DFT results

According to r²SCAN, AgBa₂O₂F₂ (I4/mmm, #139) has a ħω_p (intraband, unscreened) of 3.11 eV, a lowest of the three principal unscreened plasma energies of 0.01 eV, a lowest plasmon frequency of 2.08 eV, an interband threshold energy Eib of 1.76 eV, a width of the transparency window above the plasmon of 0.96 eV and an αs (opaque sample) of 65 %.
At the r²SCAN level, calcium bismuth zinc oxide (Ca₂BiZnO₅) (Cmc2₁, #36) shows an atomic volume of 14 Å³/atom.
According to HSE, strontium copper oxide (Sr₂Cu₃O₅) (Cmmm, #65) has a maximum magnitude of the atomic-sphere moment μ(Cu) of 0.67 μB.
According to HSE, NbAmMgCaO₆ (Pc, #7) has a calculated band gap of 3.1 eV.